First-principles data

a free-standing (001) film of 6 cation layers cut from monoclinic (P21/c) ZrO2, 2×1 cell, bare, doped with 1 Ba for Zr and 1 O vacancy per 54 Å² cell, dopants in the outermost cation layer by LDA on r2SCAN+rVV10 geometries (remark: not checked against measurements) => incorporation energy per Ba dopant from rocksalt BaO, with monoclinic ZrO2 as by-product -1.775 eV per Ba, dopant-induced shift in the vacuum-level step ΔE_vac (dopant side minus far side) -2.12 eV
free-standing rock-salt (Fm-3m) MgO(100) slab with 7 cation layers, 3×3 cell, bare, doped with 1 Ba for Mg per 79 Å² cell, dopants in the second cation layer by LDA on r2SCAN+rVV10 geometries (remark: not checked against measurements) => solution energy (taking up rock-salt BaO and giving off rock-salt MgO) 4.465 eV per Ba, dopant-induced shift in the vacuum-level step ΔE_vac (dopant side minus far side) -0.16 eV
a free-standing (-111) film of 6 cation layers cut from monoclinic (P21/c) Hf0.5Zr0.5O2, Hf and Zr in alternate planes, bare, doped with 1 Ba for Hf and 1 O vacancy per 44 Å² cell, dopants in the outermost cation layer by r2SCAN+rVV10 (remark: not checked against measurements) => incorporation energy per Ba dopant from rocksalt BaO, with monoclinic HfO2 as by-product -1.121 eV per Ba, dopant-induced shift in the vacuum-level step ΔE_vac (dopant side minus far side) -1.83 eV